Relaxed structures from a DFT study of these cases:
- a 2-atom Zn cluster on bare ZrN(100)
- a single Zn adatom on bare ZrN(100)
- a 3-atom Zn cluster on bare ZrN(100)
- a 4-atom Zn cluster on bare ZrN(100)
- a 5-atom Zn cluster on bare ZrN(100)
- a 6-atom Zn cluster on bare ZrN(100)

They can include metastable forms and reference structures, such as a clean host or a free molecule. Learned potentials proposed many of the starting structures, and made any amorphous part.

A slab (N52Zn6Zr52), relaxed in PBEsol with the first 52 atoms held:
110
Lattice="11.6696 0 0 0 11.6696 0 0 0 25.4" pbc="T T F"
N 0 0 2
Zr 2.244 0.449 2
N 4.488 0.898 2
Zr 6.732 1.346 2
N 8.977 1.795 2
Zr 11.221 2.244 2
N 1.795 2.693 2
Zr 4.04 3.142 2
N 6.284 3.591 2
Zr 8.528 4.04 2
N 10.772 4.488 2
Zr 1.346 4.937 2
N 3.591 5.386 2
Zr 5.835 5.835 2
N 8.079 6.284 2
Zr 10.323 6.732 2
N 0.898 7.181 2
Zr 3.142 7.63 2
N 5.386 8.079 2
Zr 7.63 8.528 2
N 9.874 8.977 2
Zr 0.449 9.425 2
N 2.693 9.874 2
Zr 4.937 10.323 2
N 7.181 10.772 2
Zr 9.425 11.221 2
Zr 0 0 4.289
N 2.244 0.449 4.289
Zr 4.488 0.898 4.289
N 6.732 1.346 4.289
Zr 8.977 1.795 4.289
N 11.221 2.244 4.289
Zr 1.795 2.693 4.289
N 4.04 3.142 4.289
Zr 6.284 3.591 4.289
N 8.528 4.04 4.289
Zr 10.772 4.488 4.289
N 1.346 4.937 4.289
Zr 3.591 5.386 4.289
N 5.835 5.835 4.289
Zr 8.079 6.284 4.289
N 10.323 6.732 4.289
Zr 0.898 7.181 4.289
N 3.142 7.63 4.289
Zr 5.386 8.079 4.289
N 7.63 8.528 4.289
Zr 9.874 8.977 4.289
N 0.449 9.425 4.289
Zr 2.693 9.874 4.289
N 4.937 10.323 4.289
Zr 7.181 10.772 4.289
N 9.425 11.221 4.289
N 0 -0.001 6.623
Zr 2.234 0.442 6.553
N 4.486 0.896 6.585
Zr 6.743 1.338 6.555
N 8.979 1.793 6.622
Zr 11.213 2.244 6.564
N 1.791 2.697 6.585
Zr 4.039 3.144 6.551
N 6.286 3.587 6.587
Zr 8.531 4.043 6.562
N 10.771 4.49 6.625
Zr 1.338 4.952 6.555
N 3.593 5.389 6.587
Zr 5.844 5.842 6.55
N 8.081 6.283 6.609
Zr 10.321 6.73 6.552
N 0.895 7.183 6.609
Zr 3.14 7.635 6.555
N 5.387 8.08 6.622
Zr 7.625 8.524 6.57
N 9.875 8.973 6.584
Zr 0.455 9.422 6.57
N 2.691 9.874 6.621
Zr 4.937 10.319 6.559
N 7.182 10.769 6.624
Zr 9.428 11.224 6.565
Zr 4.479 0.904 8.732
Zr 1.794 2.705 8.732
Zr 6.28 3.581 8.736
Zr 3.596 5.381 8.735
N 9.432 11.187 8.729
Zr 0.023 0.028 8.834
N 2.251 0.479 8.843
Zr 8.977 1.816 8.818
Zr 10.77 4.511 8.809
N 5.822 5.814 8.842
Zr 8.063 6.247 8.84
N 10.327 6.729 8.76
Zr 0.924 7.159 8.841
Zr 5.369 8.076 8.816
N 7.655 8.518 8.751
Zr 9.88 8.944 8.788
N 0.429 9.41 8.751
Zr 2.71 9.881 8.814
Zr 7.148 10.787 8.834
N 6.711 1.352 8.85
N 11.234 2.265 8.86
N 4.039 3.145 8.874
N 8.517 4.014 8.866
N 1.367 4.927 8.852
N 3.165 7.621 8.855
N 4.913 10.34 8.859
Zn 7.538 8.561 10.883
Zn 0.507 9.515 10.881
Zn 9.413 11.293 10.854
Zn 9.114 6.633 11.527
Zn 11.495 7.131 11.535
Zn 9.842 9.09 11.841

A slab (N52Zn6Zr52), relaxed in RPBE with the first 52 atoms held:
110
Lattice="11.6696 0 0 0 11.6696 0 0 0 25.4" pbc="T T F"
N 0 0 2
Zr 2.244 0.449 2
N 4.488 0.898 2
Zr 6.732 1.346 2
N 8.977 1.795 2
Zr 11.221 2.244 2
N 1.795 2.693 2
Zr 4.04 3.142 2
N 6.284 3.591 2
Zr 8.528 4.04 2
N 10.772 4.488 2
Zr 1.346 4.937 2
N 3.591 5.386 2
Zr 5.835 5.835 2
N 8.079 6.284 2
Zr 10.323 6.732 2
N 0.898 7.181 2
Zr 3.142 7.63 2
N 5.386 8.079 2
Zr 7.63 8.528 2
N 9.874 8.977 2
Zr 0.449 9.425 2
N 2.693 9.874 2
Zr 4.937 10.323 2
N 7.181 10.772 2
Zr 9.425 11.221 2
Zr 0 0 4.289
N 2.244 0.449 4.289
Zr 4.488 0.898 4.289
N 6.732 1.346 4.289
Zr 8.977 1.795 4.289
N 11.221 2.244 4.289
Zr 1.795 2.693 4.289
N 4.04 3.142 4.289
Zr 6.284 3.591 4.289
N 8.528 4.04 4.289
Zr 10.772 4.488 4.289
N 1.346 4.937 4.289
Zr 3.591 5.386 4.289
N 5.835 5.835 4.289
Zr 8.079 6.284 4.289
N 10.323 6.732 4.289
Zr 0.898 7.181 4.289
N 3.142 7.63 4.289
Zr 5.386 8.079 4.289
N 7.63 8.528 4.289
Zr 9.874 8.977 4.289
N 0.449 9.425 4.289
Zr 2.693 9.874 4.289
N 4.937 10.323 4.289
Zr 7.181 10.772 4.289
N 9.425 11.221 4.289
Zr 2.245 0.455 6.616
Zr 6.734 1.349 6.633
N 8.975 1.797 6.645
Zr 11.216 2.238 6.63
Zr 4.038 3.134 6.618
Zr 8.531 4.038 6.634
Zr 1.338 4.931 6.615
N 3.59 5.38 6.641
Zr 5.842 5.827 6.614
Zr 10.315 6.735 6.616
N 0.892 7.184 6.641
Zr 3.142 7.629 6.614
N 5.39 8.077 6.642
Zr 7.636 8.525 6.619
Zr 0.441 9.436 6.613
N 2.694 9.878 6.642
Zr 4.944 10.331 6.613
Zr 9.424 11.228 6.629
N 0.001 0.001 6.685
N 4.495 0.899 6.684
N 1.789 2.691 6.688
N 6.284 3.589 6.695
N 10.77 4.488 6.69
N 8.081 6.277 6.683
N 9.872 8.984 6.685
N 7.183 10.772 6.69
N 11.201 2.25 8.831
Zr 3.58 5.391 8.832
Zr 0.904 7.19 8.831
Zr 5.38 8.069 8.833
Zr 2.702 9.866 8.832
N 9.418 11.238 8.831
Zr 4.477 0.891 8.936
N 6.758 1.354 8.855
Zr 8.976 1.796 8.947
Zr 1.8 2.695 8.928
Zr 6.261 3.603 8.941
N 8.526 4.012 8.856
Zr 10.787 4.518 8.942
Zr 8.079 6.298 8.936
Zr 9.879 8.973 8.925
Zr 7.163 10.744 8.941
N 2.26 0.437 8.975
N 4.022 3.154 8.975
N 1.347 4.955 8.971
N 5.814 5.835 8.96
N 10.34 6.755 8.968
N 3.142 7.63 8.999
N 7.619 8.514 8.986
N 0.469 9.423 8.96
N 4.932 10.297 8.953
Zr 0.022 11.658 8.961
Zn 11.311 2.182 11.201
Zn 9.542 11.169 11.203
Zn 6.325 1.175 11.277
Zn 8.506 4.476 11.276
Zn 8.689 1.983 11.964
Zn 10.448 0.83 13.445

A slab (N52Zn6Zr52), relaxed in PBEsol with the first 52 atoms held:
110
Lattice="11.6696 0 0 0 11.6696 0 0 0 25.4" pbc="T T F"
N 0 0 2
Zr 2.244 0.449 2
N 4.488 0.898 2
Zr 6.732 1.346 2
N 8.977 1.795 2
Zr 11.221 2.244 2
N 1.795 2.693 2
Zr 4.04 3.142 2
N 6.284 3.591 2
Zr 8.528 4.04 2
N 10.772 4.488 2
Zr 1.346 4.937 2
N 3.591 5.386 2
Zr 5.835 5.835 2
N 8.079 6.284 2
Zr 10.323 6.732 2
N 0.898 7.181 2
Zr 3.142 7.63 2
N 5.386 8.079 2
Zr 7.63 8.528 2
N 9.874 8.977 2
Zr 0.449 9.425 2
N 2.693 9.874 2
Zr 4.937 10.323 2
N 7.181 10.772 2
Zr 9.425 11.221 2
Zr 0 0 4.289
N 2.244 0.449 4.289
Zr 4.488 0.898 4.289
N 6.732 1.346 4.289
Zr 8.977 1.795 4.289
N 11.221 2.244 4.289
Zr 1.795 2.693 4.289
N 4.04 3.142 4.289
Zr 6.284 3.591 4.289
N 8.528 4.04 4.289
Zr 10.772 4.488 4.289
N 1.346 4.937 4.289
Zr 3.591 5.386 4.289
N 5.835 5.835 4.289
Zr 8.079 6.284 4.289
N 10.323 6.732 4.289
Zr 0.898 7.181 4.289
N 3.142 7.63 4.289
Zr 5.386 8.079 4.289
N 7.63 8.528 4.289
Zr 9.874 8.977 4.289
N 0.449 9.425 4.289
Zr 2.693 9.874 4.289
N 4.937 10.323 4.289
Zr 7.181 10.772 4.289
N 9.425 11.221 4.289
N 0.003 0 6.625
Zr 2.244 0.456 6.556
N 4.492 0.899 6.628
Zr 6.731 1.348 6.569
N 8.975 1.797 6.567
Zr 11.219 2.237 6.568
N 1.791 2.691 6.628
Zr 4.038 3.133 6.557
N 6.282 3.59 6.63
Zr 8.531 4.042 6.569
N 10.772 4.491 6.624
Zr 1.339 4.928 6.553
N 3.591 5.38 6.587
Zr 5.845 5.827 6.553
N 8.082 6.279 6.627
Zr 10.314 6.735 6.555
N 0.892 7.184 6.588
Zr 3.143 7.629 6.551
N 5.39 8.078 6.588
Zr 7.638 8.525 6.557
N 9.872 8.982 6.627
Zr 0.439 9.436 6.551
N 2.694 9.878 6.589
Zr 4.943 10.333 6.551
N 7.181 10.77 6.624
Zr 9.425 11.226 6.567
N 6.766 1.355 8.737
N 11.204 2.254 8.729
N 8.527 4.004 8.737
Zr 3.581 5.391 8.734
Zr 0.905 7.19 8.733
Zr 5.379 8.068 8.734
Zr 2.701 9.866 8.734
N 9.415 11.234 8.729
Zr 4.477 0.89 8.833
Zr 8.976 1.796 8.816
Zr 1.8 2.694 8.824
Zr 6.262 3.602 8.839
Zr 10.79 4.521 8.833
N 5.812 5.837 8.848
Zr 8.08 6.298 8.834
Zr 9.879 8.974 8.822
N 0.471 9.421 8.848
N 4.929 10.294 8.841
Zr 7.162 10.741 8.832
N 2.262 0.435 8.863
N 4.02 3.154 8.862
N 1.349 4.958 8.857
N 10.341 6.759 8.855
N 3.142 7.629 8.876
N 7.618 8.512 8.872
Zr 0.024 11.657 8.858
Zn 6.523 1.224 10.914
Zn 11.208 2.191 10.893
Zn 8.549 4.277 10.914
Zn 9.484 11.26 10.894
Zn 8.729 1.959 11.745
Zn 10.502 0.791 12.921
